* tetragonal CuPt9Nb2 (No. 123): r2SCAN dNN(Nb–Pt) 2.69 angstrom, dNN(Pt–Cu) 2.77 angstrom, minimum Pt–Pt interatomic distance 2.77 angstrom
* LaNiGe3 (Cmmm): r2SCAN dNN(Ni–Ge) 2.37 angstrom, dNN(La–Ge) 3.15 angstrom
* monoclinic YBa5Se6 (No. 12): r2SCAN+rVV10 dNN(Y–Se) 2.97 angstrom, dNN(Ba–Se) 3.22 angstrom
* rhombohedral NaMgFeS3O12 (No. 148): r2SCAN+U dNN(S–O) 1.45 angstrom, dNN(Fe–O) 1.96 angstrom, dNN(Mg–O) 2.02 angstrom, dNN(Na–O) 2.41 angstrom